rutile (titanium dioxide), Mg atom occupying a Ti lattice site, overall spin moment 0 μB when the defect charge is 0, 1 μB when it is -1, metastable arrangement when it is -1 by DD-r2SCAN (remark: the same atoms are lower as another defect; one charge is never the lowest (negative U); depends on the cell's size; the host also self-traps holes; such values missed their lab check) → emission width at 0 K (hole capture at charge -1) 0.54 eV
reactant-side complex (gas-phase protolysis, AlCl3 + PH3 → Al(PH2)Cl2 + HCl), calculated as a singlet by PW6B95-D3(BJ)//ωB97X-D3(BJ) (remark: not checked against measurements) → enthalpy at 298 K relative to the separated reactants -78.5 kJ/mol
alpha-alumina [No. 167], La–Y complex (La_Al–Y_Al), charge -1, spin 1/2, about C1 symmetry, nucleus: O with 3 Al at 1.80 to 2.00 Å and 1 La at 2.43 Å, 3.09 Å from the atom with the most spin by DFT-HSE06 → principal ¹⁷O hyperfine value (smallest in size) -54.5 MHz, principal ¹⁷O hyperfine value (middle in size) -54.9 MHz, principal ¹⁷O hyperfine value (largest in size) -65.5 MHz, core-polarization part of the isotropic ¹⁷O hyperfine coupling 1.59 MHz
ruthenium acetylacetonate Ru(acac)3 on ruthenium (0001) precovered with silicon at 15.7 atoms/nm², 1.59 nm² cell, acac: acetylacetonate by RPBE//rev-vdW-DF2 (remark: the same calculation in rev-vdW-DF2 missed its lab check on clean surfaces; the search may have missed a lower arrangement of the layer) → adsorption energy (negative if bound) 0.72 eV, change in adsorption energy from the clean surface (positive if weaker) -0.33 eV
wurtzite GaN [P63mc], interstitial F next to interstitial H, net spin 0 μB at charge +2 and 1 μB at charge +1 by DD-r2SCAN (remark: the same atoms are lower as another defect; it has rearranged away from the named sites) → mass-weighted displacement ΔQ between the charge states (+2/+1) 7.80 amu^½ Å, largest displacement of an atom between the charge states (+2/+1) 1.00 Å
Ti(CH3)Cl3 adsorbed on the N(CH3)2-precovered, Si-terminated C54-TiSi2(111) surface (3.7 N(CH3)2/nm²), A = 1.36 nm² by r2SCAN+rVV10//rev-vdW-DF2 (remark: a rough estimate, and no saddle) → energy to press the molecule through the layer, relative to the gas 0.15 eV
NiAl (nickel monoaluminide) [No. 221], atomic chlorine adsorbed on the (110) surface, on unreconstructed stepped (5 4 -1) with 10.5 Å terraces and step edges parallel to [1-11], one Cl every 9.9 Å along the step direction by r2SCAN+rVV10 on rescaled PBEsol geometries (remark: this method missed its lab check) → binding energy to the step (from its best terrace site to its best step site, positive if it gathers at steps) 0.68 eV, change in the step energy per length (on moving the Cl from the terrace to the step) -69 meV/Å, log10 of the ratio of its best step site's occupancy to its best terrace site's (dilute Boltzmann estimate at 25 °C) 11.5, log10 of the ratio of its best step site's occupancy to its best terrace site's (dilute Boltzmann estimate at 200 °C) 7.3, log10 of the ratio of its best step site's occupancy to its best terrace site's (dilute Boltzmann estimate at 400 °C) 5.1
a-InGaO (In:Ga = 3:1), In atom (bonded to 6 O; 1.88 Å from the defect) at an O vacancy (charge +2; the missing O was bonded to 3 In and 1 Ga; nearest metals In at 1.9 Å, In at 2.2 Å, Ga at 2.4 Å, In at 2.6 Å and In at 3.3 Å) by LAK on r2SCAN geometries (remark: such values missed their lab check, which had only other elements; a learned potential made the glass) → quadrupole coupling C_Q of ¹¹⁵In 345 MHz
amorphous 1:3:6 indium-gallium-zinc oxide, O atom (bonded to 3 In and 1 Zn; 3.78 Å from the defect) at an O vacancy holding one H (charge -1; as H on metal; the missing O was bonded to 1 Ga and 3 Zn; nearest metals Zn at 1.5 Å, Ga at 1.7 Å, Zn at 2.0 Å, Zn at 2.3 Å and Ga at 3.5 Å) by LAK on r2SCAN geometries (remark: such values missed their lab check; a learned potential made the glass; metals trap two of the electrons, and in HSE06 such forms are almost never as stable as charge +1) → quadrupole coupling C_Q of ¹⁷O 3.87 MHz
gaseous IrCp(SMe2), name: (cyclopentadienyl)(dimethyl sulfide)iridium by G0W0@ωB97X-D3(BJ)//ωB97X-D3(BJ) (remark: not checked against measurements; a ground state's spin is unsure) → binding energy of occupied level 13 (counted from the highest, with levels of like energy grouped) 14.0 eV, binding energy of occupied level 14 (counted from the highest, with levels of like energy grouped) 14.4 eV, binding energy of occupied level 15 (counted from the highest, with levels of like energy grouped) 14.8 eV, binding energy of occupied level 16 (counted from the highest, with levels of like energy grouped) 15.4 eV, binding energy of occupied level 17 (counted from the highest, with levels of like energy grouped) 17.4 eV, binding energy of occupied level 18 (counted from the highest, with levels of like energy grouped) 17.7 eV
3C-silicon carbide, P–vacancy complex (P_Si–Vac_Si), 3C polytype, charge -1, spin 1, about Cs symmetry, nucleus: Si with 4 C at 1.82 to 1.91 Å, 3.67 Å from the atom with the most spin by DD-PBE0 on HSE06 geometries → net spin on the atom (in its Voronoi cell) 0.004 electrons
product-side complex on the gas-phase ligand-exchange pathway from GaF3 + SiH(CH3)3 to GaHF2 + SiF(CH3)3, calculated as a singlet by ωB97M-V//ωB97X-D3(BJ) (remark: not checked against measurements) → enthalpy at 298 K relative to the separated reactants -174.7 kJ/mol
SiHI2 adsorbed on Co/Si-terminated CoSi(100) precovered with 4.3 PF3 per nm², 1.17 nm² cell by rev-vdW-DF2 → net Bader charge on the adsorbate 0.11 e, work function change on adsorption 0.05 eV, highest harmonic wavenumber of the adsorbate 2159 cm-1
wurtzite zinc oxide [No. 186], Cu–Sn complex (Cu_Zn–Sn_Zn), q = +2, S = 1/2, approximately C1 symmetry by DFT-HSE06 → net spin on all the Cu atoms 0.78 electrons, net spin on all the O atoms 0.21 electrons, net spin on all the Sn atoms 0.00 electrons, net spin on all the Zn atoms 0.01 electrons
polar Pca2₁ phase of HfO2 doped with N on 3.12% of anion sites and compensated by vacancies on 1.56% of O sites, coherent with the polar phase's (111) plane at +2% biaxial strain, in its own energetically preferred orientation, Hf32O61N2 simulation cell by r2SCAN+rVV10 (remark: not checked against measurements) → energy relative to the polar Pca21 film 0.0 meV per formula unit
otherwise clean Si(001)-2×1 at ε∥ = −1.5%, reaction SiH2Cl* → SiH2* + Cl* (decomposition of an adsorbed fragment; the group's Cl moves to a surface Si atom that is three or more bonds from its site, and its Si atom bonds to a surface Si atom that is two bonds from its site) at the two atoms of one dimer (Si-SiH2Cl and Si-Cl), surface supercell of 2.29 nm² by r2SCAN+rVV10 (remark: this method missed its lab check on barriers; a state with two lone dangling bonds may have a lower, spin-polarized form; the reference surface relaxed to a lower form) → activation barrier 0.48 eV, reverse barrier 1.04 eV